DFT results

- Cu2HgSnTe4 [I-42m], V substituting for Hg, 1 in 4: DFT (r2SCAN) length of lattice vector a 6.250 Å, cell parameter along the c axis 12.32 Å, average bond length at the dopant site (4 nearest neighbors) 2.693 Å, volume change per atom -0.667 %
- InNiSn [F-43m, no. 216], Cu dopant on a Ni site, 1-in-8 replacement: DFT (r2SCAN) length of lattice vector a 6.189 Å, average bond length at the dopant site (8 nearest neighbors) 2.723 Å, volume change per atom 1.000 %
- TaWSe3Te [P3m1], Nb substituting for Ta (next to 3 Se and 3 Te), 1 in 8: r²SCAN+rVV10 length of lattice vector a 3.433 Å, cell parameter along the c axis 26.62 Å, average bond length at the dopant site (6 nearest neighbors) 2.682 Å, volume change per atom 0.204 %
- Zn2GeO4 [I41/amd], Sn substituting for Ge, 1 in 4: DFT (r2SCAN) length of lattice vector a 5.958 Å, cell parameter along the c axis 8.429 Å, average bond length at the dopant site (4 nearest neighbors) 1.967 Å, volume change per atom 2.964 %
- FrSnBr$_3$ [Pm-3m, no. 221]: DFT (r2SCAN) length of lattice vector a 5.855 Å
- ruthenium dioxide (RuO$_2$) [Pa-3, no. 205], vanadium dopant on a Ru site, 1-in-8 replacement: DFT (r2SCAN) length of lattice vector a 4.827 Å, average bond length at the dopant site (6 nearest neighbors) 1.929 Å, volume change per atom -0.666 %
- Ca$_3$Cu$_2$O$_4$Br$_2$ [I4/mmm, no. 139]: r²SCAN+D3(BJ) length of lattice vector a 3.832 Å, cell parameter along the c axis 23.39 Å, theoretical density 4.556 g/cm^3, avg. NN distance r$_{NN}$ 2.259 Å, average interlayer distance d 11.70 Å; vs expt.: a = 3.865, c = 23.62 Å (powder)
- Zr$_6$Ru$_5$Pd [Immm, no. 71]: DFT (r2SCAN) length of lattice vector a 4.633 Å, lattice constant b 6.530 Å, cell parameter along the c axis 13.89 Å, theoretical density 9.163 g/cm^3, avg. NN distance r$_{NN}$ 2.810 Å, shortest interatomic distance 2.801 Å
- hcp silver [P6$_3$/mmc, no. 194], Li on a lattice site, x_Li = 6.25%: DFT (r2SCAN) length of lattice vector a 2.892 Å, cell parameter along the c axis 4.739 Å, average bond length at the dopant site (12 nearest neighbors) 2.880 Å, volume change per atom -1.024 %
- SrCrNiP$_2$ [F222, no. 22]: DFT (r2SCAN) length of lattice vector a 5.394 Å, lattice constant b 5.395 Å, cell parameter along the c axis 11.86 Å, theoretical density 5.009 g/cm^3, avg. NN distance r$_{NN}$ 2.442 Å, average nearest-neighbor distance around Sr (CN = 22) 3.528 Å
- K2NiF4-type Ca2SiO4 [I4/mmm], Ti substituting for Si, 1 in 5: DFT (r2SCAN) length of lattice vector a 3.609 Å, cell parameter along the c axis 11.72 Å, average bond length at the dopant site (6 nearest neighbors) 1.919 Å, volume change per atom 3.140 %
- tantalum arsenide (TaAs) [I4$_1$md, no. 109], Pb dopant on a Ta site, 1-in-18 replacement: DFT (r2SCAN) length of lattice vector a 3.473 Å, cell parameter along the c axis 11.78 Å, average bond length at the dopant site (6 nearest neighbors) 2.793 Å, volume change per atom 2.342 %
- B$_3$AlNP$_3$ [Amm2, no. 38]: DFT (r2SCAN) length of lattice vector a 3.194 Å, lattice constant b 6.417 Å, cell parameter along the c axis 9.180 Å, theoretical density 2.936 g/cm^3, avg. NN distance r$_{NN}$ 1.824 Å, average nearest-neighbor distance around P (CN = 3) 1.973 Å
- SnBiSe [P3m1, no. 156]: r²SCAN+rVV10 length of lattice vector a 4.312 Å, cell parameter along the c axis 11.25 Å, theoretical density 7.455 g/cm^3, avg. NN distance r$_{NN}$ 2.902 Å, average interlayer distance d 11.25 Å
- La$_5$Ru$_2$Ga [Fmmm, no. 69], Zn dopant on a Ga site, 1-in-4 replacement: DFT-PBEsol length of lattice vector a 11.04 Å, lattice constant b 11.05 Å, cell parameter along the c axis 13.73 Å, average bond length at the dopant site (10 nearest neighbors) 3.352 Å, volume change per atom 0.101 %
- Nb$_2$WReSe$_8$ [Pmm2, no. 25], Sb dopant on a Se site (site 3 of 4), 1-in-16 replacement: rVV10 length of lattice vector a 3.441 Å, lattice constant b 13.02 Å, cell parameter along the c axis 5.924 Å, average bond length at the dopant site (3 nearest neighbors) 2.813 Å, volume change per atom 1.150 %
- Zr2CuGe4 [Cmcm], Al substituting for Ge (site 2 of 4), 12.5% Al: DFT (r2SCAN) length of lattice vector a 3.808 Å, lattice constant b 33.20 Å, cell parameter along the c axis 3.819 Å, average bond length at the dopant site (6 nearest neighbors) 2.687 Å, volume change per atom 0.094 %
- CsCl$_2$ [I4/mmm, no. 139]: hybrid DFT (HSE06) length of lattice vector a 4.877 Å, cell parameter along the c axis 21.63 Å, theoretical density 2.631 g/cm^3, avg. NN distance r$_{NN}$ 2.798 Å, shortest interatomic distance 2.066 Å
- Sr$_2$RuRhO$_6$ [R-3, no. 148]: DFT-PBEsol length of lattice vector a 5.592 Å, cell parameter along the c axis 13.21 Å
- NbIr$_2$Co [P4/mmm, no. 123]: DFT (r2SCAN) length of lattice vector a 3.845 Å, cell parameter along the c axis 3.762 Å
- tetragonal indium monotelluride, Bi dopant on an In site (4-fold site), 1-in-16 replacement: DFT (r2SCAN) length of lattice vector a 8.589 Å, cell parameter along the c axis 7.288 Å, average bond length at the dopant site (4 nearest neighbors) 3.026 Å, volume change per atom 1.144 %
- Ba$_2$OFAt [C2/m, no. 12]: DFT-PBEsol length of lattice vector a 14.18 Å, lattice constant b 4.338 Å, cell parameter along the c axis 10.71 Å
- Cu$_4$SnSb [F-43m, no. 216], As dopant on a Sn site, 1-in-4 replacement: DFT (r2SCAN) length of lattice vector a 7.187 Å, average bond length at the dopant site (16 nearest neighbors) 2.981 Å, volume change per atom -1.069 %
- delafossite copper indium oxide [R-3m, no. 166], Ir dopant on an In site, 1-in-7 replacement: DFT (r2SCAN) length of lattice vector a 3.295 Å, cell parameter along the c axis 17.28 Å, average bond length at the dopant site (6 nearest neighbors) 2.082 Å, volume change per atom -1.542 %
- Ga$_2$Al$_3$P$_3$Sb$_2$ [Cm, no. 8], Zn dopant on a Ga site (site 1 of 2), 1-in-6 replacement: DFT (r2SCAN) length of lattice vector a 13.53 Å, lattice constant b 3.984 Å, cell parameter along the c axis 9.976 Å, average bond length at the dopant site (4 nearest neighbors) 2.452 Å, volume change per atom -0.489 %
- GeSiC$_3$ [R-3m, no. 166], P dopant on a Si site, 1-in-8 replacement: DFT (r2SCAN) length of lattice vector a 3.054 Å, cell parameter along the c axis 38.07 Å, average bond length at the dopant site (3 nearest neighbors) 1.839 Å, volume change per atom -0.626 %
- In$_3$Ga$_4$P$_5$As$_2$ [R3m, no. 160]: DFT (r2SCAN) length of lattice vector a 4.030 Å, cell parameter along the c axis 69.52 Å
- Ti$_3$RhCo$_2$Ir$_6$ [P2/m, no. 10]: DFT (r2SCAN) (remark: doubtful: two programs disagree under PBEsol) length of lattice vector a 5.345 Å, cell parameter along the c axis 8.381 Å
- SrCa$_3$Zn$_2$ [P4mm, no. 99]: DFT (r2SCAN) length of lattice vector a 3.770 Å, cell parameter along the c axis 13.51 Å
- Ir2In3, (0001) film, about 11 Å thick: DFT-PBEsol length of lattice vector a 4.490 Å, avg. NN distance r$_{NN}$ 2.728 Å, z$_{max}$ − z$_{min}$ of the atomic positions 9.382 Å
- PtPdCuSn [I-4m2, no. 119]: DFT (r2SCAN) length of lattice vector a 4.066 Å, cell parameter along the c axis 7.460 Å
- Fe$_2$Co$_3$Ni$_3$ [P-4m2, no. 115]: DFT-PBEsol length of lattice vector a 3.506 Å, cell parameter along the c axis 6.886 Å